subsurface interstitial Cl under the Si/Ti-terminated Ti5Si3(0001) surface, 2.1 Cl atoms/nm², most stable site 2.15 to 4.3 Å deep
functional: RPBE on rescaled rev-vdW-DF2 geometries
remark: the same calculation in rev-vdW-DF2 missed its lab check on pure metals
absorption energy (Cl taken from gaseous HCl minus ½ H2, negative if exothermic): -0.01 eV
energy relative to Cl on the surface: 2.26 eV

subsurface interstitial Cl under the stepped Ru(10-15) surface, 1.0 Cl atoms/nm², most stable site 2.15 to 4.3 Å deep
functional: RPBE on rescaled rev-vdW-DF2 geometries
remark: the same calculation in rev-vdW-DF2 missed its lab check on pure metals; metastable, as a structure with a displaced host atom lies over 1 eV lower
absorption energy (Cl taken from gaseous HCl minus ½ H2, negative if exothermic): 7.28 eV
energy relative to Cl on the surface: 8.87 eV

subsurface interstitial F under the Ni-terminated δ-Ni2Si(100) surface, cell axes with b < a < c, 1.9 F/nm², most stable site within the top 2.15 Å
functional: rev-vdW-DF2
remark: this method missed its lab check on pure metals; the clean slab may be magnetic
absorption energy (F taken from gaseous HF minus ½ H2, negative if exothermic): 2.45 eV